Mg3Rh2IrIn3 (space group P-62m); DFT (r2SCAN); electrons per atom (filled shells, Rh 4d): 8.6; band centre from the Fermi level (filled shells, Rh 4d): -2.14 eV; electrons per atom (filled shells, Ir 5d): 8.6; band centre from the Fermi level (filled shells, Ir 5d): -2.27 eV; electrons per atom (filled shells, In 5s): 1.2; band centre from the Fermi level (filled shells, In 5s): -6.16 eV
C13H23BrO (space group P2_1); r2SCAN+rVV10; electrons per atom (filled shells, Br 4p): 5.1; band centre from the valence band top (filled shells, Br 4p): -1.63 eV
CeCuGeH (space group P-3m1); DFT (r2SCAN); electrons per atom (filled shells, Ge 4s): 1.4; band centre from the Fermi level (filled shells, Ge 4s): -8.34 eV; electrons per atom (filled shells, Ge 4p): 3.1; band centre from the Fermi level (filled shells, Ge 4p): -2.07 eV; electrons per atom (filled shells, H 1s): 1.1; band centre from the Fermi level (filled shells, H 1s): -4.86 eV
Sc2MnZn3 (space group P63/mmc); DFT (r2SCAN); electrons per atom (filled shells, Sc 3d): 2.1; band centre from the Fermi level (filled shells, Sc 3d): -1.42 eV; electrons per atom (filled shells, Mn 3d): 5.7; band centre from the Fermi level (filled shells, Mn 3d): -2.91 eV; electrons per atom (filled shells, Zn 3d): 9.9; band centre from the Fermi level (filled shells, Zn 3d): -7.31 eV